a-SiO2/ML-MoS2, Si atom (bonded to 3 O at 1.63 to 1.65 Å and 1 Si at 2.43 Å; 1.4 Å from the defect's centre; 7.1 Å into the amorphous SiO2 from the interface) at an O vacancy (charge 0; 7.6 Å into the amorphous SiO2 from the interface) in a stack | PBEsol ΔSCF on HSE06+D3(BJ) geometries (remark: atoms' shifts narrowly missed their lab check; one small model of the interface; the frozen core made Si's shifts 12% too large in test molecules) | core-level Si 2p binding-energy shift (relative to the mean line inside the amorphous SiO2 without the defect): -0.62 eV | initial-state part of the Si 2p shift (relative to the mean line inside the amorphous SiO2 without the defect): -0.11 eV | final-state (screening) part of the Si 2p shift (relative to the mean line inside the amorphous SiO2 without the defect): -0.51 eV